r2SCAN gives LuGaAl2O6 in R3, No. 146 a me* of 0.38 m₀.